DFT results

formula	space group	system	method	remark	result	experimental value
SnSi2Ge3	Imm2	(010) surface, 18.2 Å film, hydrogen-capped	PBE	-	surface formation energy with respect to the bulk and H2 molecules 0.216 J/m^2	-
CoCuSi4(11-20) surface	R-3m	film thickness 3.8 Å	PBEsol	doubtful	electronic DOS in a window of about ±0.2 eV centered on the Fermi energy 0.391 states/eV per atom	-
NbMoS4	P-6m2	N(S) defect (next to 3 Nb), 25% N doping, +3% biaxial strain in the (0001) plane	SCAN	-	electronic DOS in a window of about ±0.4 eV centered on the Fermi energy 0.112 states/eV per atom	-
Co2Si-type Ni2Ge(100) surface	-	film thickness 5.2 Å	PBE	-	electronic DOS in a window of about ±0.2 eV centered on the Fermi energy 0.846 states/eV per atom	-
Na3LiC2O6	Cm	-	PBE	-	electron effective mass 0.66 m₀	-
FeB-type MnB(001) surface	Pnma	film thickness 6.2 Å	PBE	-	net magnetic moment μ 0.84 μB per atom	-
AuCuSn2	P-3m1	-	PET-OMat-S (machine-learned potential)	-	C44 31.59 GPa	-
CsRbSn4Cl5Br5	P1	-	PET-OMat-S (machine-learned potential)	-	bulk modulus B0 6 GPa	-
tetragonal WO3(100) surface	P4/ncc	film thickness 7.9 Å	PBEsol	-	CBM depth below vacuum 6.64 eV	WO3 (P21/c): electron affinity = 6.4 eV
PtNiGeSi(010) surface	P2_1/m	film thickness 3.5 Å	r2SCAN+rVV10	-	surface energy per unit area 1.39 J/m^2	-
FeCoNi(100) surface	I4mm	film thickness 5.0 Å	LDA	-	net magnetic moment μ 1.72 μB per atom	-
NbAs2	I4/mmm	(110) surface, 12.0 Å film	PBEsol	-	work function φ 4.35 eV	-
HfZrNb2W2	Pmma	-	LDA	-	a 5.414 angstrom; lattice parameter b 5.326 angstrom; lattice parameter c 7.595 angstrom; crystal density 12.49 g/cm^3; mean nearest-neighbour distance 2.819 angstrom; average nearest-neighbor distance around Hf (CN = 16) 3.179 angstrom	-
ZrPbO4	I4_1/amd	-	PBE	-	V/N 14.4 A^3/atom	-
TaNbCN	Pm	neutral V(Ta) defect (site 1 of 3), 24-atom supercell	RPBE	-	electronic DOS in a window of about ±0.4 eV centered on the Fermi energy 0.354 states/eV per atom	-
Au2CuSn	P4mm	-	LDA	-	V/N 17.0 A^3/atom	-
ScInGa2O6	R3	-	PBEsol	-	a 5.193 angstrom; lattice parameter c 14.04 angstrom	-
GeSc2Se2Te2(100) surface	Imm2	film thickness 8.4 Å	PET-OMAD-S+D3(BJ) (machine-learned potential)	-	surface energy per unit area 0.62 J/m^2	-
Fe2As	P4/nmm	-	PBEsol	doubtful	a 3.571 angstrom	a = 3.634, c = 5.985 Å (Cu2Sb type)
Ti3NbSi8	Amm2	-	LDA	-	electronic DOS in a window of about ±0.4 eV centered on the Fermi energy 0.333 states/eV per atom	-
CdZnO2	P3m1	(11-20) surface, 6.9 Å film	HSE03	-	IP 6.65 eV	-
Co2PtPdSi4	Pm	Zn(Co) defect (next to 2 Co, 2 Pt and 6 Si), 1 out of 8	PET-OMat-S (machine-learned potential)	-	ΔE_sub 2.11 eV	-
Li2ZnSi3	Cm	-	optB88-vdW	-	electronic DOS in a window of about ±0.4 eV centered on the Fermi energy 0.159 states/eV per atom	-
Hf3ZrN4	P4/mmm	neutral Zr vacancy, 32-atom cell	LAK	-	electronic DOS in a window of about ±0.4 eV centered on the Fermi energy 0.246 states/eV per atom	-